DFT results

amorphous InGaZnO_x (In/Ga/Zn molar ratio 2/1/1), In atom (with a share of the trapped electrons; neighbours O at 2.08, 2.09 and 2.17 Å; nearest metal Zn at 2.86 Å; 1.47 Å from the defect) at an O vacancy (charge 0; the missing O was bonded to 1 In, 1 Ga and 2 Zn; nearest metals In at 1.5 Å, Ga at 1.8 Å, Zn at 1.8 Å, Zn at 2.8 Å and Ga at 3.7 Å) by r2SCAN (remark: not checked against measurements; a learned potential made the glass; with the core hole its sign may differ) -> initial-state In 1s binding-energy shift (relative to its element's mean in the defect-free film) 0.25 eV, initial-state In 1s binding-energy shift (relative to the same atom without the defect) 0.51 eV
InGaZnO4 (amorphous, quench rate = 3 K/ps), In atom (bonded to 5 O; to 6 O without the defect; 2.51 Å from the defect) at interstitial H (charge -1; as a hydroxyl; nearest metals Ga at 2.2 Å, In at 2.5 Å, Zn at 2.6 Å, Ga at 2.7 Å and Ga at 2.8 Å) by r2SCAN (remark: not checked against measurements; a learned potential made the glass; it may ionize in a larger cell; metals trap two of the electrons, and in HSE06 such forms are almost never as stable as charge +1; includes a lasting rearrangement of the glass; without the cell's charged background, about 0.2 eV higher per unit of positive charge; with the core hole its sign may differ) -> initial-state In 1s binding-energy shift (relative to its element's mean in the defect-free film) -0.15 eV, initial-state In 1s binding-energy shift (relative to the same atom without the defect) 0.11 eV
amorphous-phase In2O3, In atom (bonded to 5 O; 3.10 Å from the defect) at interstitial H (charge -1; as a hydroxyl; nearest metals In at 2.6 Å, In at 2.7 Å, In at 2.8 Å, In at 2.8 Å and In at 3.1 Å) by r2SCAN (remark: not checked against measurements; a learned potential made the glass; it may ionize in a larger cell; metals trap two of the electrons, and in HSE06 such forms are almost never as stable as charge +1; includes a lasting rearrangement of the glass; without the cell's charged background, about 0.2 eV higher per unit of positive charge; with the core hole its sign may differ) -> initial-state In 1s binding-energy shift (relative to its element's mean in the defect-free film) 0.16 eV, initial-state In 1s binding-energy shift (relative to the same atom without the defect) -0.13 eV
amorphous InGaZnO_x (In/Ga/Zn molar ratio 1/1/2), In atom (bonded to 5 O and 1 H; to 5 O without the defect; 1.95 Å from the defect) at an O vacancy holding one H (charge +1; as H on metal; the missing O was bonded to 1 In and 2 Zn; nearest metals Zn at 1.8 Å, In at 2.0 Å, Zn at 2.8 Å, Zn at 2.9 Å and Zn at 3.0 Å) by r2SCAN (remark: not checked against measurements; a learned potential made the glass; without the cell's charged background, about 0.2 eV higher per unit of positive charge; with the core hole its sign may differ) -> initial-state In 1s binding-energy shift (relative to its element's mean in the defect-free film) 0.30 eV, initial-state In 1s binding-energy shift (relative to the same atom without the defect) 0.53 eV
a-In-Zn-O (cation ratio In:Zn = 1:2), In atom (with a share of the trapped electrons; neighbours O at 2.09, 2.10, 2.17, 2.21 and 2.63 Å; nearest metal In at 2.96 Å; 2.31 Å from the defect) at an O vacancy holding one H (charge -1; as H on metal; the missing O was bonded to 4 In; nearest metals In at 1.9 Å, In at 2.2 Å, In at 2.3 Å, In at 2.7 Å and Zn at 2.9 Å) by r2SCAN (remark: not checked against measurements; a learned potential made the glass; it may ionize in a larger cell; metals trap two of the electrons, and in HSE06 such forms are almost never as stable as charge +1; without the cell's charged background, about 0.2 eV higher per unit of positive charge; with the core hole its sign may differ) -> initial-state In 1s binding-energy shift (relative to its element's mean in the defect-free film) 0.05 eV, initial-state In 1s binding-energy shift (relative to the same atom without the defect) 0.02 eV
a-In-Zn-O (cation ratio In:Zn = 5:1), In atom (bonded to 6 O; 3.56 Å from the defect) at interstitial H (charge -1; as a hydroxyl; nearest metals In at 2.7 Å, In at 2.8 Å, In at 2.8 Å, In at 2.8 Å and In at 2.9 Å) by r2SCAN (remark: not checked against measurements; a learned potential made the glass; metals trap two of the electrons, and in HSE06 such forms are almost never as stable as charge +1; includes a lasting rearrangement of the glass; without the cell's charged background, about 0.2 eV higher per unit of positive charge; with the core hole its sign may differ) -> initial-state In 1s binding-energy shift (relative to its element's mean in the defect-free film) -0.09 eV, initial-state In 1s binding-energy shift (relative to the same atom without the defect) 0.07 eV
a-In-Ga-O (cation ratio In:Ga = 1:1), In atom (bonded to 6 O; 3.89 Å from the defect) at an O vacancy (charge 0; the missing O was bonded to 3 In and 1 Ga; nearest metals Ga at 1.8 Å, In at 1.8 Å, In at 2.2 Å, In at 2.5 Å and Ga at 3.3 Å) by r2SCAN (remark: not checked against measurements; a learned potential made the glass; with the core hole its sign may differ) -> initial-state In 1s binding-energy shift (relative to its element's mean in the defect-free film) 0.11 eV, initial-state In 1s binding-energy shift (relative to the same atom without the defect) 0.17 eV
amorphous InGaZnO_x (In/Ga/Zn molar ratio 5/1/3), In atom (with a share of the trapped electrons; neighbours O at 2.17, 2.21 and 2.30 Å; nearest metal In at 2.94 Å; 1.35 Å from the defect) at an O vacancy (charge 0; the missing O was bonded to 2 In and 1 Zn; nearest metals In at 1.4 Å, In at 2.1 Å, Zn at 2.2 Å, In at 3.2 Å and Zn at 3.3 Å) by r2SCAN (remark: not checked against measurements; a learned potential made the glass; with the core hole its sign may differ) -> initial-state In 1s binding-energy shift (relative to its element's mean in the defect-free film) 0.81 eV, initial-state In 1s binding-energy shift (relative to the same atom without the defect) 0.31 eV
amorphous InGaZnO_x (In/Ga/Zn molar ratio 4/1/1), In atom (bonded to 6 O; 3.77 Å from the defect) at an O vacancy holding one H (charge +1; as H on metal; the missing O was bonded to 2 In and 2 Ga; nearest metals Ga at 1.8 Å, Ga at 2.0 Å, In at 2.3 Å, In at 2.4 Å and Ga at 3.4 Å) by r2SCAN (remark: not checked against measurements; a learned potential made the glass; without the cell's charged background, about 0.2 eV higher per unit of positive charge; with the core hole its sign may differ) -> initial-state In 1s binding-energy shift (relative to its element's mean in the defect-free film) -0.02 eV, initial-state In 1s binding-energy shift (relative to the same atom without the defect) 0.07 eV
amorphous InGaZnO_x (In/Ga/Zn molar ratio 1/1/4), In atom (neighbours O at 1.97, 2.11, 2.12, 2.23 and 2.26 Å; nearest metal Zn at 3.07 Å), non-defective cell, melt-quench realization 1 by r2SCAN (remark: not checked against measurements; a learned potential made the glass) -> initial-state In 1s binding-energy shift (relative to its element's mean in the defect-free film) -0.37 eV
amorphous InGaZnO_x (In/Ga/Zn molar ratio 4/2/3), In atom (bonded to 6 O; to 7 O without the defect; 3.45 Å from the defect) at an O vacancy (charge 0; the missing O was bonded to 2 In and 2 Zn; nearest metals In at 2.1 Å, Zn at 2.1 Å, Zn at 2.6 Å, In at 3.2 Å and In at 3.5 Å) by r2SCAN (remark: not checked against measurements; a learned potential made the glass; it may ionize in a larger cell; includes a lasting rearrangement of the glass; with the core hole its sign may differ) -> initial-state In 1s binding-energy shift (relative to its element's mean in the defect-free film) 0.56 eV, initial-state In 1s binding-energy shift (relative to the same atom without the defect) -0.14 eV
amorphous In-Ga oxide (In:Ga = 3:1), In atom (with a share of the trapped electrons; neighbours O at 2.12, 2.12, 2.20 and 2.30 Å; nearest metal In at 2.84 Å; 4.92 Å from the defect) at interstitial H (charge -1; as a hydroxyl; nearest metals In at 2.6 Å, In at 2.7 Å, In at 2.8 Å, In at 2.9 Å and In at 3.1 Å) by r2SCAN (remark: not checked against measurements; a learned potential made the glass; it may ionize in a larger cell; metals trap two of the electrons, and in HSE06 such forms are almost never as stable as charge +1; without the cell's charged background, about 0.2 eV higher per unit of positive charge; with the core hole its sign may differ) -> initial-state In 1s binding-energy shift (relative to its element's mean in the defect-free film) 0.47 eV, initial-state In 1s binding-energy shift (relative to the same atom without the defect) -0.29 eV
amorphous InGaZnO_x (In/Ga/Zn molar ratio 10/1/1), In atom (neighbours O at 2.08, 2.19, 2.23, 2.27 and 2.34 Å; H at 1.84 Å; nearest metal In at 3.25 Å; 1.84 Å from the defect) at interstitial H (charge -1; as H on metal; nearest metals In at 1.8 Å, In at 2.1 Å, In at 2.8 Å, In at 2.8 Å and In at 2.8 Å) by r2SCAN (remark: not checked against measurements; a learned potential made the glass; usually not the lowest form at this charge; without the cell's charged background, about 0.2 eV higher per unit of positive charge; with the core hole its sign may differ) -> initial-state In 1s binding-energy shift (relative to its element's mean in the defect-free film) 0.13 eV, initial-state In 1s binding-energy shift (relative to the same atom without the defect) 0.04 eV
amorphous In-Ga-Zn oxide (In:Ga:Zn = 3:1:2), In atom (bonded to 5 O; 2.76 Å from the defect) at interstitial H (charge -1; as a hydroxyl; nearest metals Zn at 2.3 Å, Zn at 2.5 Å, In at 2.8 Å, In at 2.8 Å and Zn at 2.9 Å) by r2SCAN (remark: not checked against measurements; a learned potential made the glass; it may ionize in a larger cell; metals trap two of the electrons, and in HSE06 such forms are almost never as stable as charge +1; without the cell's charged background, about 0.2 eV higher per unit of positive charge; with the core hole its sign may differ) -> initial-state In 1s binding-energy shift (relative to its element's mean in the defect-free film) 0.46 eV, initial-state In 1s binding-energy shift (relative to the same atom without the defect) 0.13 eV
amorphous InGaZnO_x (In/Ga/Zn molar ratio 2/1/2), In atom (with a share of the trapped electrons; neighbours O at 2.17, 2.17, 2.37, 2.47 and 2.56 Å; nearest metal In at 2.79 Å; 3.9 Å from the defect) at an O vacancy holding one H (charge -1; as H on metal; the missing O was bonded to 1 In, 1 Ga and 1 Zn; nearest metals Ga at 1.9 Å, Zn at 1.9 Å, In at 2.2 Å, In at 3.5 Å and Ga at 3.5 Å) by r2SCAN (remark: not checked against measurements; a learned potential made the glass; it may ionize in a larger cell; metals trap two of the electrons, and in HSE06 such forms are almost never as stable as charge +1; without the cell's charged background, about 0.2 eV higher per unit of positive charge; with the core hole its sign may differ) -> initial-state In 1s binding-energy shift (relative to its element's mean in the defect-free film) 0.17 eV, initial-state In 1s binding-energy shift (relative to the same atom without the defect) -0.32 eV
amorphous InGaZnO_x (In/Ga/Zn molar ratio 3/1/1), In atom (bonded to 5 O; 2.47 Å from the defect) at an O vacancy holding two H (charge +2; as one H on metal and a hydroxyl; the missing O was bonded to 2 In and 2 Zn; nearest metals In at 2.0 Å, Zn at 2.2 Å, In at 2.4 Å, Zn at 2.7 Å and Zn at 3.1 Å) by r2SCAN (remark: not checked against measurements; a learned potential made the glass; without the cell's charged background, about 0.2 eV higher per unit of positive charge; with the core hole its sign may differ) -> initial-state In 1s binding-energy shift (relative to its element's mean in the defect-free film) 0.33 eV, initial-state In 1s binding-energy shift (relative to the same atom without the defect) 0.36 eV
amorphous InGaZnO_x (In/Ga/Zn molar ratio 1/2/1), In atom (bonded to 6 O; 3.00 Å from the defect) at interstitial H (charge +1; as a hydroxyl; nearest metals Ga at 2.4 Å, In at 2.6 Å, In at 2.7 Å, In at 2.9 Å and In at 3.0 Å) by r2SCAN (remark: not checked against measurements; a learned potential made the glass; without the cell's charged background, about 0.2 eV higher per unit of positive charge; with the core hole its sign may differ) -> initial-state In 1s binding-energy shift (relative to its element's mean in the defect-free film) -0.20 eV, initial-state In 1s binding-energy shift (relative to the same atom without the defect) -0.03 eV
amorphous In-Zn oxide (In:Zn = 1:1), In atom (bonded to 6 O; 3.00 Å from the defect) at interstitial H (charge -1; as a hydroxyl; nearest metals Zn at 2.4 Å, Zn at 2.4 Å, Zn at 2.5 Å, In at 2.7 Å and In at 3.0 Å) by r2SCAN (remark: not checked against measurements; a learned potential made the glass; it may ionize in a larger cell; metals trap two of the electrons, and in HSE06 such forms are almost never as stable as charge +1; without the cell's charged background, about 0.2 eV higher per unit of positive charge; with the core hole its sign may differ) -> initial-state In 1s binding-energy shift (relative to its element's mean in the defect-free film) -0.40 eV, initial-state In 1s binding-energy shift (relative to the same atom without the defect) -0.15 eV
amorphous InGaZnO_x (In/Ga/Zn molar ratio 2/1/3), In atom (with a share of the trapped electrons; neighbours O at 2.08, 2.20 and 2.32 Å; nearest metal Zn at 2.61 Å; 1.65 Å from the defect) at an O vacancy (charge 0; the missing O was bonded to 2 In and 2 Zn; nearest metals Zn at 1.6 Å, In at 1.7 Å, In at 2.4 Å, Zn at 2.4 Å and Zn at 3.7 Å) by r2SCAN (remark: not checked against measurements; a learned potential made the glass; with the core hole its sign may differ) -> initial-state In 1s binding-energy shift (relative to its element's mean in the defect-free film) -0.12 eV, initial-state In 1s binding-energy shift (relative to the same atom without the defect) 0.12 eV
a-In-Ga-O (cation ratio In:Ga = 2:1), In atom (bonded to 6 O; 3.63 Å from the defect) at an O vacancy holding one H (charge -1; as H on metal; the missing O was bonded to 3 In and 1 Ga; nearest metals In at 1.7 Å, Ga at 2.2 Å, In at 2.2 Å, Ga at 2.5 Å and Ga at 3.5 Å) by r2SCAN (remark: not checked against measurements; a learned potential made the glass; metals trap two of the electrons, and in HSE06 such forms are almost never as stable as charge +1; without the cell's charged background, about 0.2 eV higher per unit of positive charge; with the core hole its sign may differ) -> initial-state In 1s binding-energy shift (relative to its element's mean in the defect-free film) -0.14 eV, initial-state In 1s binding-energy shift (relative to the same atom without the defect) -0.36 eV